First-principles data

La7Bi3N2 [No. 139], neutral missing bismuth atom (12-fold site), vs. pure elements, 24 atoms/cell; N12 (remark: doubtful: it includes the strain energy of another functional's geometry); formation energy E_f 4.02 eV
SrRuFeGe2 [No. 119]; PBEsol+DMFT; maximum long-time d-shell magnetic moment in the paramagnetic phase 1.349 μB; max. d-shell μ_inst 2.096 μB
ordered Mg0.5Cd0.25Zn0.25Se [No. 121], (1 0 0) face, 14.8-Å-thick slab; HISS; E_vac − E_VBM 6.97 eV
MgHgZn2S4 [Cm]; OFR2; cell volume per atom 21.5 Å³ per atom